Computed values

aqueous-phase scission of the germanium–silicon bond in Ge(SiH<sub>3</sub>)(OH)<sub>2</sub>-SiH<sub>3</sub> (a molecular model for SiGe) by HCl, 3 additional explicit water molecules, 1 M preassociated etchant, direct pathway without adduct formation / ωB97M-V/C-PCM//B3LYP-D4 (remark: this method missed its lab check; ωB97M-V's barriers for Ge and SiGe are far above those from measured etch rates) / effective activation Gibbs energy at 25 °C (maximum rise above the lowest preceding minimum, reactants and off-path minima included): 164.5 kJ mol⁻¹ / log₁₀(k<sub>TST</sub>/s⁻¹) per bond (25 °C, [preassociated etchant] = 1 M): -16.0
the aqueous cleavage of the Si-O bond of Si(CH2Cl)(OH)2-OSiH3 (a cluster model of a low-k film or a silane's monolayer) by acid hydrolysis with H3O⁺, 3 further explicit waters, etchant at 1 mol/L, an alternative to the lowest path found, associative path / r2SCAN-D4/SMD//B3LYP-D4 (remark: this method missed its lab check; probably too high, as the hydronium must stay beside the bond) / Gibbs free energy barrier at 25 °C (largest rise from the reactants or any preceding minimum): 99.3 kJ mol⁻¹
Si–C bond cleavage in the SiC or SiCO cluster model Si(OH)<sub>3</sub>-CH<sub>2</sub>SiH<sub>3</sub> by H<sub>3</sub>PO<sub>4</sub> in aqueous solution, 3 additional explicit H₂O, etchant at 1 mol L⁻¹, alternative pathway (direct, no adduct) rather than the lowest found / ωB97M-V/SMD//B3LYP-D4 (remark: this method missed its lab check) / Gibbs free energy barrier at 25 °C (largest rise from the reactants or any preceding minimum): 154.0 kJ mol⁻¹
aqueous cleavage of the B-O bond of [B(OH)F2-OSiH3]⁻ (a cluster model of borosilicate glass) by water (helped by H3PO4), dissociative mechanism, 3 additional explicit waters, etchant concentration 1 mol/L / r2SCAN-D4/SMD//B3LYP-D4 (remark: this method missed its lab check) / Gibbs free energy barrier at 25 °C (largest rise from the reactants or any preceding minimum): 64.5 kJ mol⁻¹ / log₁₀(k<sub>TST</sub>/s⁻¹) per bond (25 °C, [etchant] = 1 M): 1.5
rupture of the Ti–N linkage of Ti(OH)<sub>3</sub>-NH<sub>2</sub>, a molecular model of the oxidised titanium nitride surface, by the F⁻ anion in aqueous medium, 3 added explicit waters, c(etchant) = 1 mol/L, via initial addition of the new group to the metal / DLPNO-CCSD(T)/CBS//B3LYP-D4 plus ωB97M-V/SMD solvation (remark: this method missed its lab check; the metal has fewer neighbors than in many solids, so may react far more easily than its film; the metal may hold too few waters; ωB97M-V's barriers on metals are below measured ones) / Gibbs free energy barrier at 25 °C (largest rise from the reactants or any preceding minimum): 33.2 kJ mol⁻¹ / log₁₀(k<sub>TST</sub>/s⁻¹) per bond (25 °C, [etchant] = 1 M): 7.0
Ge–Ge bond rupture on HF<sub>2</sub>⁻ attack in aqueous medium (germanium represented by the cluster Ge(GeH<sub>3</sub>)<sub>2</sub>F–GeH<sub>3</sub>), 3 additional explicit H₂O, etchant at 1 mol L⁻¹, alternative pathway (direct, no adduct) rather than the lowest found / r2SCAN-D4/SMD//B3LYP-D4 (remark: this method missed its lab check; ωB97M-V's barriers for Ge and SiGe are far above those from measured etch rates) / Gibbs free energy barrier at 25 °C (largest rise from the reactants or any preceding minimum): 131.8 kJ mol⁻¹
wet-etch step in which HF(aq) with HCl(aq) cleaves the Si-Si bond of Si(SiH<sub>3</sub>)<sub>2</sub>(OH)-SiH<sub>3</sub> (cluster model of Si), associative route in 1 M pre-associated etchant with 3 extra explicit solvent waters / ωB97M-V/C-PCM//B3LYP-D4 (remark: this method missed its lab check) / Gibbs free energy barrier at 25 °C (largest rise from the reactants or any preceding minimum): 129.5 kJ mol⁻¹ / log₁₀(k<sub>TST</sub>/s⁻¹) per bond (25 °C, [preassociated etchant] = 1 M): -9.9
aqueous cleavage of the In-N bond of [In(OH)3-NH2]⁻ (a cluster model of InN in an alkali) by H2O2 (keeping its O-O bond), 3 added explicit waters, c(etchant) = 1 mol/L, via initial addition of the new group to the metal / LC-ωPBE-D3(BJ)/SMD//B3LYP-D4 (remark: this method missed its lab check; the metal has fewer neighbors than in many solids, so may react far more easily than its film; the metal may hold too few waters; ωB97M-V's barriers on metals are below measured ones) / Gibbs free energy barrier at 25 °C (largest rise from the reactants or any preceding minimum): 36.4 kJ mol⁻¹ / log₁₀(k<sub>TST</sub>/s⁻¹) per bond (25 °C, [etchant] = 1 M): 6.4